Computed values

With r²SCAN, we obtain for Cu10PtCo (C2/m, no. 12) (at 1.5 GPa) a magnetic moment per atom of 0.15 μB per atom.
With TM, we obtain for NiTa3 (Pm-3n, no. 223) (at the lattice parameters of Ta3Pd) a magnetic moment per atom of 0.00 μB per atom.